OsSi (Pm-3m), 0.2 atomic percent excess osmium
functional: r2SCAN + transition-state theory with r2SCAN vibrations
remark: this method missed its lab check on diffusion in compounds; a lower path may exist; uses lower magnetic states in which it wasn't relaxed
diffusion activation energy Q of Os for net transport, not tracer diffusion, at 300 °C: 4.62 eV
log10 D_Os (cm²/s) at 100 °C, net transport, not tracer: -62.8
log10 D_Os (cm²/s) at 300 °C, net transport, not tracer: -42.0
log10 D_Os (cm²/s) at 400 °C, net transport, not tracer: -36.0
diffusion prefactor D0 for net transport of osmium, not tracer: 0.04 cm²/s
diffusion activation volume of Os, net mass transport rather than tracer: 1.01 atomic volumes

Al3Os2 (I4/mmm), 0.2 atomic percent excess osmium
functional: PBEsol + transition-state theory with r2SCAN vibrations
remark: the same calculation in r2SCAN missed its lab check on diffusion in compounds; a lower path may exist; uses lower magnetic states in which it wasn't relaxed
Arrhenius activation energy of the c-axis mass-transport diffusion coefficient of Os (not the tracer coefficient) at 300 °C: 4.08 eV
base-10 logarithm of the net-transport diffusion coefficient of osmium along [001], as distinct from its tracer value, in cm²/s at 100 °C: -57.2
base-10 logarithm of the net-transport diffusion coefficient of osmium along [001], as distinct from its tracer value, in cm²/s at 300 °C: -37.9
base-10 logarithm of the net-transport diffusion coefficient of osmium along [001], as distinct from its tracer value, in cm²/s at 400 °C: -32.6